Calculated properties

TiCoSi4 (R-3m), (11-20) surface, 7.2 Å film; HSE; computed band gap: 0.00 eV
W4Ir4MnCo7 (Cm), far pair; r2SCAN+rVV10 (remark: doubtful: it includes the strain energy of another functional's geometry); interaction energy of the pair (negative for attraction): 0.007 eV
ScTe (No. 194), S incorporated on the Te sublattice (site 2 of 2), doped with 6.25% sulfur; OFR2 (remark: doubtful: the average over energy may be far from the value at the Fermi level itself, and can even change the other way); density of states within about 0.4 eV of the Fermi level: 0.698 states/eV per atom
(110)-oriented V4CrCo surface (No. 123), d_slab = 4.1 Å; GGA-PBEsol; work function: 4.58 eV